Simulation summary

formula, symmetry, case, functional, remark, substitution energy [eV]
HfPt2S3Se3, P3m1, "Sb substituting for Se (site 2 of 3), 1 in 12", rVV10, -, 2.18
MgTi2Nb, P4/mmm, "V substituting for Ti, 1 in 16", DFT (PBEsol), -, 0.31
A15 V3Sn, -, "Cr-on-Sn substitution, substituted fraction x = 1/8", MACE-MPA-0 (machine-learned potential), -, 0.20
YSc3In2N6, C2, "Si substituting for N (site 1 of 3), 1 in 18", HSE06 hybrid DFT, -, 5.89
Mg3HfAu4, P4/mmm, "Ag-on-Mg substitution (site 1 of 2), substituted fraction x = 1/12", HSE06 hybrid DFT, -, 1.02
Ge3Si8C, P3m1, "As substituting for Si (site 5 of 8), 1 in 32", DFT-LDA, doubtful: it includes the strain energy of another functional's geometry, 0.07
SrAg4Zn, P-6m2, "Pd-on-Ag substitution (8-fold site), substituted fraction x = 1/24", DFT (PBEsol), -, -0.59
Hf2NbCN2, I4mm, "Zr-on-Hf substitution (next to 4 C and 2 N), substituted fraction x = 1/10", DFT (PBEsol), -, 0.09